Computed values

Formula; Symmetry; Method; Result
Hf3ZrRh2; P4mm; r²SCAN; Bader partial charge averaged over Rh sites -1.63 e
Hf₅Ge₄; Pnma; r²SCAN; cell volume per atom 18.6 Å^3/atom
kagome Sn₂Fe₃; -; r²SCAN; "mean atoms-in-molecules (AIM) basin volume for Fe 12.7 Å³; mean atoms-in-molecules (AIM) basin volume for Sn 21.9 Å³"
Na₂BO₃H; Pnma; r2SCAN shifted to the HSE06 gap; "E_onset (direct absorption, α = 1/μm) 6.42 eV; theoretical offset of the absorption onset above the band gap 0.69 eV; E_onset (direct absorption, α = 10/μm) 7.61 eV; direct absorption coefficient at 589 nm 0.00 per μm; ideal solar cell efficiency for a 0.5 μm thick absorber with direct absorption only 0.0 %"
SnPd₄Y₂Ge₃; P-4m2; r²SCAN; "Y 4d electron count per atom (filled states) 1.9; normalized first moment of the occupied Y 4d projected density of states about E_F -2.37 eV; Pd 4d electron count per atom (filled states) 9.3; normalized first moment of the occupied Pd 4d projected density of states about E_F -3.69 eV; Sn 5s electron count per atom (filled states) 1.3; normalized first moment of the occupied Sn 5s projected density of states about E_F -7.93 eV"
La6AsSe2S3; C2/m; r2SCAN+rVV10; "ε_2 at 0.5 eV excluding the intraband (Drude) term 63; ε_2 at 0.75 eV excluding the intraband (Drude) term 13; ε_2 at 1 eV excluding the intraband (Drude) term 5.6; ε_2 at 1.25 eV excluding the intraband (Drude) term 3.0; ε_2 at 1.5 eV excluding the intraband (Drude) term 1.9; ε_2 at 2 eV excluding the intraband (Drude) term 1.7"
Pb3Mg3(TeO6)(PO4)2; P321; r²SCAN; ΔE(VB1–VB2) 0.00 eV
EuI2; P21/c; r2SCAN+rVV10; "mean atoms-in-molecules (AIM) basin volume for Eu 22.4 Å³; mean atoms-in-molecules (AIM) basin volume for I 48.5 Å³"
Zr₄CSe₅; C2/m; r²SCAN; "ε_2 at 3 eV excluding the intraband (Drude) term 7.4; ε_2 at 5 eV excluding the intraband (Drude) term 10"
VHfTe₄; P2/m; r2SCAN+rVV10; "bare plasma frequency ω_pl 2.15 eV; v_F,rms 3.89 ×10⁵ m/s; ρλ 50.9 ×10⁻¹⁶ Ω m²; lowest Drude plasma frequency 1.01 eV; maximum plasma frequency 2.70 eV; ρλ along the most favorable axis 32.9 ×10⁻¹⁶ Ω m²"
FeMg₄O₅; P-1; HSE; theoretical E_g^dir 3.58 eV
CoVZr; Amm2; r²SCAN; cell volume per atom 15.1 Å^3/atom
alpha′-aluminum hydride; -; r2SCAN shifted to the HSE06 gap; "E_onset (direct absorption, α = 1/μm) 5.57 eV; theoretical offset of the absorption onset above the band gap 1.51 eV; E_onset (direct absorption, α = 10/μm) 5.87 eV; direct absorption coefficient at 589 nm 0.00 per μm; ideal solar cell efficiency for a 0.5 μm thick absorber with direct absorption only 0.0 %"
Tl4AlF7; C2/m; r2SCAN+rVV10 shifted to the HSE06 gap; "long-wavelength index of refraction 1.89; high-frequency dielectric constant 3.57; n(589 nm) 1.95; birefringence Δn at long wavelengths 0.135; birefringence value (Δn) at λ = 589 nm 0.165; Abbe number (ν_d) 20"
Mo5As4; I4/m; r²SCAN; "Mo 4d projected DOS at the Fermi level (states/eV per Mo atom) 0.62; As 4s projected DOS at the Fermi level (states/eV per As atom) 0.010; As 4p projected DOS at the Fermi level (states/eV per As atom) 0.092"
Cr2RhN; R3m; r²SCAN; g(E_F) 0.56 per eV per atom